GGA-PBE run on rhombohedral ordered In0.5Ga0.5P (space group R-3m), neutral Ga_P center, 28-atom simulation cell, with respect to the elemental phases (remark: doubtful: it includes the strain energy of another functional's geometry) finished: formation energy = -0.03 eV
GGA-PBEsol run on rhombohedral MoS2, atomically thin sheet, thickness of 3 layers finished: calculated band gap = 0.96 eV